Calculated properties

1. amorphous InGaZnO4, O atom (bonded to 1 In, 1 Ga and 2 Zn; 3.76 Å from the defect) at an O vacancy holding two H (charge +2; as one H on metal and a hydroxyl; the missing O was bonded to 2 In, 1 Ga and 1 Zn; nearest metals In at 2.0 Å, Zn at 2.1 Å, Ga at 2.3 Å, In at 2.8 Å and Zn at 3.2 Å): HSE06 on r²SCAN geometries (remark: such values missed their lab check; a learned potential made the glass) C_Q(¹⁷O) -3.04 MHz